[r²SCAN+rVV10] (0001) surface of β-Si₃N₄ covered with NH₂ (6.0 nm⁻²) and NH (6.0 nm⁻²), reaction N-H* + ZnMe2 → N-ZnMe* + CH4 (first ligand exchange), 1.50 nm² cell: new Zn-N bond length in the product = 1.82 Å